| compound | symmetry | case | method | remark | result | observed |
|---|---|---|---|---|---|---|
| YNbO4 | P-4m2 | at 2 GPa | PBEsol | - | (V − V_0)/V_0 -1.105 % | - |
| InGa₂P₂As | P3m1, trigonal | - | HSE06 | - | calculated band gap 1.08 eV | - |
| CoNiIn₂ | P4/mmm, tetragonal | under biaxial strain of -2.4% in the (001) plane | RPBE | - | atomic volume 15.8 Å³/atom | - |
| SrTiO₃ | Amm2, orthorhombic | - | PBEsol | - | mean high-frequency relative permittivity 6.246; direction-averaged n(0) 2.499 | SrTiO3 (cubic, Pm-3m): refractive index = 2.4082 (at 589 nm); SrTiO3 (perovskite, Pm-3m): electronic permittivity = 5.2 |
| Re₃Co₃Pt₂ | P6̄m2, hexagonal | - | LDA | - | density of states within about 0.2 eV of the Fermi energy 1.036 states/eV per atom; spin polarization near the Fermi level -23.04 %; largest on-site spin moment 0.659 μ_B | - |
| CrVS₄ | P2/m, monoclinic | under biaxial strain of -3% in the (001) plane | PBE+D3(BJ) | doubtful | density of states within about 0.4 eV of the Fermi energy 0.484 states/eV per atom; elastic strain energy 15.00 meV/atom | - |
| MnBr2 | C2/m | +4.5% shear strain between [010] and [001] | HSEsol | - | largest on-site spin moment 4.533 μ_B | unstrained MnBr2 (CdI2 type, P-3m1): ordered moment = 5 μB (for Mn) |
| Ta3TiC4 | Pmmm | +3% uniaxial strain along [010] | PW91 | doubtful: the k-mesh, or the interpolation on it, may be too coarse | density of states within about 0.2 eV of the Fermi energy 0.340 states/eV per atom | - |
| W₂CrO₉ | Cmmm, orthorhombic | - | SevenNet-0 (machine-learned potential) | - | bulk modulus K 119 GPa | - |
| Cd₃Zn₅O₈ | Amm2, orthorhombic | - | LDA | - | ρ 6.412 g/cm^3; average nearest-neighbor distance ⟨d_NN⟩ 1.999 angstrom; lattice parameter a 3.289 angstrom; cell parameter along the b axis 13.27 angstrom; cell length c 9.397 angstrom; Cd-site bond length averaged over the 4 nearest neighbours 2.160 angstrom | - |
| BaSnCSe | R3m, rhombohedral | at a pressure of 2 GPa | optB88-vdW | doubtful | density of states within about 0.2 eV of the Fermi energy 0.347 states/eV per atom | - |
| Sn6GeC9 | R3m | - | RPBE | - | atomic volume 15.9 Å³/atom | - |
| Ti3Si3N8 | Pm | - | MS2 | - | calculated band gap 1.97 eV | - |
| Ni4CuAl5 | P4/m | - | TPSS | - | atomic volume 12.0 Å³/atom | - |
| Li4CoAuIn2 | R3m | - | MACE-MPA-0 (machine-learned potential) | - | G_Hill 25.92 GPa; modulus of elasticity (Hill average) 66.72 GPa; single-crystal elastic constant C11 97.92 GPa; single-crystal elastic constant C12 34.49 GPa; single-crystal elastic constant C13 24.18 GPa; single-crystal elastic constant C33 108.2 GPa | - |
| IrAgCdSn | P2₁, monoclinic | - | PBE | - | density of states within about 0.2 eV of the Fermi energy 0.249 states/eV per atom | - |
| Ta | Im-3m | - | r2SCAN | - | bulk modulus K 203 GPa | bulk modulus = 196.3 GPa |
| V2GaO4 | Fd-3m | +2% biaxial strain in the (110) plane | AM05 | - | density of states within about 0.4 eV of the Fermi energy 0.675 states/eV per atom | - |
| RuSbS | P21/c | +0.75% uniaxial strain along [010] | GLLB-SC | doubtful | direction-averaged hole mass m_h (harmonic mean) 0.612 m0 | - |
| Al₃Ta₃N₈ | P6̄, hexagonal | at a pressure of 15 GPa | CHGNet 0.3.0 (machine-learned potential) | - | atomic volume 11.7 Å³/atom | - |
| CuZnPCl | - | 2D slab, lattice parameters set to MnZnPCl values | PBEsol | - | magnetic moment 0.16 Bohr magnetons per atom | - |
| LaCu2 | P6/mmm | -1.5% biaxial strain in the (11-20) plane | PBEsol | - | density of states within about 0.2 eV of the Fermi energy 0.613 states/eV per atom; average Fermi velocity 5.315 10⁵ m/s; elastic strain energy 2.775 meV/atom; mean in-plane stress (negative in compression) -1.432 GPa | - |
| Cu2O | Pn-3m | +2.4% biaxial strain in the (110) plane | r2SCAN | - | electron effective mass 0.97 m0 | unstrained Cu2O (Pn-3m): electron mass = 0.98 m_e |
| LiCuIn₂S₄ | I4̄, tetragonal | - | PBE0+D4 | - | calculated lowest direct bandgap 2.525 eV | - |